- ordered Na0.25Li0.75H (Pm-3m): GGA-PBEsol calculated bandgap 3.3 eV